Simulation summary

1. Cu atom occupying an Ni site in amorphous Ni₆₀Nb₄₀, mean over sites: PBEsol on r2SCAN geometries (remark: not checked against measurements; a learned potential made the glass; only 2 sites gave a value; sites were chosen for an easy hop of the host's atom) vacancy binding energy, E_b, with a neighbouring Ni vacancy (positive if attractive) 0.04 eV, migration barrier into a neighboring Ni vacancy 0.20 eV